PBE+D3 run on CdHgSSe [R3m], As incorporated on the Se sublattice, substitution level 1/7 (remark: doubtful) finished: total magnetization of the cell = 0.288 μB, largest on-site spin moment = 0.103 μB
WC run on Cd₄Zn₂SSe₅ [P3m1], neutral Cd vacancy (site 3 of 4), 36-atom supercell (remark: doubtful: the moment doesn't fit the electron count, so bands are partly filled on this k-mesh) finished: total magnetization of the cell = 0.777 μB, largest on-site spin moment = 0.148 μB
HSE03 run on SrRuO₃ [Imma], F incorporated on the O sublattice (5-fold site), substitution level 1/18 finished: total magnetization of the cell = 11 μB, largest on-site spin moment = 1.136 μB
r2SCAN meta-GGA run on Na₄SeSO₈ [F222], F incorporated on the O sublattice (4-fold site), substitution level 1/16 finished: total magnetization of the cell = 1 μB, largest on-site spin moment = 0.217 μB